Computed values

ordered Sn0.5Ge0.5O2 in P2/c, no. 13, -2.4% biaxial strain in the (100) plane by DFT (r2SCAN) => lowest zone-centre optic mode frequency (negative when imaginary) 160.6 cm-1, average ε_∞ 4.110, orientationally averaged refractive index in the long-wavelength limit 2.027
PtInAl in F-43m, no. 216 by DFT (PBEsol) => mean density of states in a window of roughly ±0.2 eV centred on E_F 0.380 states/eV per atom, mean magnitude of the group velocity on the Fermi surface 10.88 10⁵ m/s, arithmetic mean of the Voigt and Reuss shear moduli 28.90 GPa, modulus of elasticity (Hill average) 80.43 GPa, elastic stiffness c11 162.7 GPa, elastic stiffness c12 104.4 GPa
layered Li2MnO3 in C2/m by mBJ => magnetic moment 0.00 μ_B/atom
AlN, -1.5% biaxial strain in the (0001) plane by LAK => calculated minimum direct energy gap 5.685 eV; vs experiment: unstrained AlN (wurtzite, P63mc): band gap = 6.2 eV (298 K)